We ran DFT (LDA) on a (100) film of ZrTiAg (about 9 Å thick, with Hg for the outermost Ag) and found that its electronic density of states near the Fermi level (within about 0.2 eV) is 1.133 states/eV per atom, its spin polarization around the Fermi energy is 9.25 % and its maximum local spin moment is 0.662 μ_B.

We ran DFT-PBEsol on Ag replacing Cu in Cu<sub>2</sub>SiTe<sub>4</sub> in #111 (1/8 substitution) and found that its electronic density of states near the Fermi level (within about 0.4 eV) is 0.626 states/eV per atom.

When the (10-10) surface plane of Cs<sub>2</sub>PbCl<sub>6</sub> (cesium hexachloroplumbate(IV)) in #164 (6.3 Å slab) is calculated with SevenNet-l3i5 (machine-learned potential), the surface energy γ is 0.1 J/m^2.

We ran DFT-PBEsol on the (11-20) surface of RuCoNi2 in P-6m2 (6.4 Å film) and found that its average nearest-neighbor distance ⟨d<sub>NN</sub>⟩ is 2.394 Å, its separation of the film's two opposite outermost atomic planes is 5.021 Å and its minimum interatomic distance is 2.312 Å.